Within HSE06, a Si vacancy near the Si3N4/Si(111) interface (1.7 Å into the Si from interface 1, at a site bonded to 4 Si) (remark: one site in one model; one charge is only metastable; the defect moves or rebonds away from this site; this method missed its lab check) is found to have an Et − Ev (0/-2), Si of 1.72 eV, a (0/-2) charge transition level below the CBM of Si of -0.60 eV, an ε(0/-2) − E_VBM, a-Si3N4 of 3.20 eV and an E_CBM(a-Si3N4) − ε(0/-2) of 1.24 eV.